With optB88-vdW, we obtain for orthorhombic Pb₄Sn₂P₂O₁₃ (Imm2, no. 44) (constrained to the Pb₄Sn₂Sb₂O₁₃ lattice) an electron effective mass of 0.55 m0.
With rSCAN, we obtain for CaPbTi2S6 (P4/mmm) a density of states within about 0.2 eV of the Fermi energy of 0.227 states/eV per atom.
Calculations on tetragonal Hf₂Si₂SeS (P4mm, no. 99) with rev-vdW-DF2 yield a lowest optical phonon frequency at Γ (imaginary shown as negative) of 96.42 1/cm.
Calculations on orthorhombic HfTiO₂S₂ (Cmmm, no. 65) (at 4 gigapascals) with GGA-PBEsol yield a calculated band gap E_g of 0.00 eV.
Calculations on orthorhombic Ga₃P₂As (Imm2, no. 44) with GGA-PBEsol yield an enthalpy of formation of -0.37 eV/atom.
With GGA-PBE, we obtain for orthorhombic CaCdAsI (Pmm2, no. 25) a G_H of 4.90 GPa, a Young's modulus (Voigt–Reuss–Hill average) of 13.51 GPa, a Poisson's ratio (Hill) of 0.378, an aggregate compressional wave velocity V_P of 2.604 km/s and a v_t (polycrystal) of 1.152 km/s.
Calculations on cubic AuIn₂ (Fm3̄m, no. 225) with AM05 yield an enthalpy of formation of -0.19 eV/atom. Measurements on AuIn2 (Fm-3m) find a formation enthalpy of -18 kcal/mol (298.15 K).
Calculations on an ultrathin sheet of germanium monoselenide (GeSe) (+3.2% in-plane biaxial strain) with GGA-PBE yield an orientationally averaged effective hole mass (harmonic average) of 0.246 m0.